DFT results

| Formula | System | Functional | Remark | Thermochemical reaction threshold ΔE(0 K) [eV] |
|---|---|---|---|---|
| the gas-phase dissociative ionization e⁻ + SiH → Si + H⁺ + 2 e⁻ | - | r2SCAN-D4//ωB97X-D3(BJ) | not checked against measurements | 16.61 |
| the gas-phase dissociative electron attachment e⁻ + CF3CF2CH3 → CF3CF2CH2⁻ (much stretched) + H | parent molecule: 1,1,1,2,2-pentafluoropropane | r2SCAN-D4//ωB97X-D3(BJ) | not checked against measurements | 2.59 |
| gas-phase ion-pair formation e⁻ + Ti(NH2)2(NMe2) → Ti(NH2)2⁺ + NMe2⁻ + e⁻ | - | B2GP-PLYP-D3(BJ)//ωB97X-D3(BJ) | not checked against measurements | 9.55 |
| gas-phase EI fragmentation WH2Cl3 + e⁻ → [WHCl3]⁺ + H + 2e⁻ | - | ωB97M-V//ωB97X-D3(BJ) | not checked against measurements; a structure keeps a stray imaginary mode | 10.45 |
| the gas-phase dissociative electron attachment e⁻ + HfF2Cl → HfFCl + F⁻ | - | PBE0-D3(BJ)//ωB97X-D3(BJ) | not checked against measurements | 3.55 |
| gas-phase dissociative ionization e⁻ + GeMe2 → GeMe⁺ + CH3 + 2 e⁻ | - | ωB97M-V//ωB97X-D3(BJ) | not checked against measurements; a structure keeps a stray imaginary mode | 9.63 |
| Cl⁻ production by DEA to gas-phase WCl2(NH2) with WCl(NH2) as the neutral fragment | - | ωB97M-V//ωB97X-D3(BJ) | not checked against measurements; a ground state's spin is unsure | 1.06 |
| gas-phase dissociative electron attachment e⁻ + ZrCl3(Me-amd) → ZrCl3⁻ + Me-amd | Me-amd: N,N'-dimethylacetamidinato | ωB97M-V//ωB97X-D3(BJ) | not checked against measurements; a ground state's spin is unsure | 3.31 |
| gas-phase ion-pair dissociation e⁻ + WOCl4(OH2) → WCl4(OH2)⁺ + O⁻ + e⁻ | - | ωB97M-V//ωB97X-D3(BJ) | not checked against measurements | 12.08 |
| the gas-phase dissociative ionization e⁻ + TeH(SMe) → TeH + SMe⁺ + 2 e⁻ | - | r2SCAN-D4//ωB97X-D3(BJ) | not checked against measurements | 11.09 |
| the gas-phase ion-pair formation e⁻ + MoCl(OH) → MoCl⁺ + OH⁻ + e⁻ | - | ωB97M-V//ωB97X-D3(BJ) | not checked against measurements | 10.32 |
| gas-phase ion-pair dissociation e⁻ + HfOBr → HfO⁺ + Br⁻ + e⁻ | - | B2GP-PLYP-D3(BJ)//ωB97X-D3(BJ) | not checked against measurements | 8.19 |
| reaction Ir(C2H4)(CO)(g) + e⁻ → Ir(C2H4)(g) + CO⁺(g) + 2e⁻ | - | r2SCAN-D4//ωB97X-D3(BJ) | not checked against measurements | 16.54 |
| gas-phase dissociative ionization e⁻ + Zr(CH2SiMe3)Cl3 → ZrCl3⁺ + CH2SiMe3 + 2 e⁻ | - | r2SCAN-D4//ωB97X-D3(BJ) | not checked against measurements | 10.78 |
| gas-phase ion-pair formation e⁻ + Zn(iBu) → Zn⁺ + iBu⁻ + e⁻ | - | PBE0-D3(BJ)//ωB97X-D3(BJ) | not checked against measurements | 9.93 |
| gas-phase ion-pair dissociation e⁻ + MoCl4I → MoCl3I⁺ + Cl⁻ + e⁻ | - | CCSD(T)//ωB97X-D3(BJ) | not checked against measurements; some of this molecule's thresholds have a large triples correction | 6.83 |